Computed values

| formula | system | functional | remark | activation barrier (from the adsorbed state) [eV] | transition-state energy (relative to the separated reactants) [eV] | reverse barrier (from the adsorbed products) [eV] | overall barrier (largest rise from any state to a later one, desorption included) [eV] |
|---|---|---|---|---|---|---|---|
| α-cristobalite SiO₂(101) with single silanols (one OH per surface Si) at 4.9 per nm² | reaction O-Fe(iPr-amd)* + H2 → O-FeH* + HiPr-amd (co-reactant's ligand exchange; following O-H* + Fe(iPr-amd)2 → O-Fe(iPr-amd)* + HiPr-amd; the grafted Fe is bonded to one O and one OH of the surface; iPr-amd = N,N'-diisopropylacetamidinato), 1.63 nm² simulation cell | ωB97M-V//r2SCAN+rVV10 | r2SCAN+rVV10 missed its lab check on barriers; a lower path may exist | 0.83 | 0.74 | 1.03 | 1.69 |